| compound | space group | case | method | remark | result |
|---|---|---|---|---|---|
| W3B2 | P4/mbm | - | HISS | - | density of states within about 0.4 eV of the Fermi energy 0.336 states/eV per atom |
| InGa4BAs6 | P-4m2 | - | HISS | - | calculated widest gap in the density of states around EF 1.272 eV; calculated ε(lowest unoccupied) − ε(highest occupied) 1.272 eV |
| In2Al2NAs3 | Amm2 | Cd-for-In substitution (next to 2 As and 2 N), 12.5% Cd-doped | DFT-PBEsol | - | density of states within about 0.4 eV of the Fermi energy 0.254 states/eV per atom |
| Rb4IrO4 | I4/m | - | MACE-MPA-0 (machine-learned potential) | not the ground state; without LO-TO splitting | highest optical phonon frequency at Γ 618 1/cm |
| La4AgAl(110) surface | P4/mmm | film 8.2 angstroms in thickness | vdW-DF-cx | - | work function Φ 2.50 eV |
| Fe4Pd4Ni | I4/mmm | (100) surface, 8.0 Å film | DFT-r2SCAN | - | work function Φ 4.29 eV |
| Hf5ScRu4Ni2 | I4/mmm | - | MACE-MPA-0 (machine-learned potential) | - | bulk elastic modulus 160 GPa |
| MgY2Se3 | - | (001) film, about 9 Å thick (on the ordered crystal's own axes) | DFT-r2SCAN | - | density of states within about 0.2 eV of the Fermi energy 0.529 states/eV per atom |